compound, system, method, remark, result
180° (010) wall between ferroelectric domains of Pca21 orthorhombic HfO2, "with the tetragonal pattern reversed and the polar layers shifted by half a cell, at -2% biaxial strain across the polar axis", r²SCAN+rVV10, not checked against measurements, "domain wall formation energy per unit area 394.5 mJ/m²; DW motion barrier for a uniform one-step displacement of the whole wall, O confined to its cation tetrahedron 292.9 mJ/m²; critical electric field for barrier-free sideways motion of the whole domain boundary at 0 K, with no O leaving its cation tetrahedron 10 MV/cm; polarization jump across the domain wall, O kept within its cation tetrahedron 120.4 μC cm⁻²; excess length normal to the domain wall 6 pm"
"90° H-T (head-to-tail) DW with wall plane (101) in ZrO2 (Pca2_1, No. 29)", "a twin that exchanges a and c, by the operation (c,-b,a)", LDA on r²SCAN+rVV10 geometries, not checked against measurements, "domain wall formation energy per unit area 562.2 mJ/m²; DW motion barrier for a uniform one-step displacement of the whole wall, O confined to its cation tetrahedron 40.1 mJ/m²"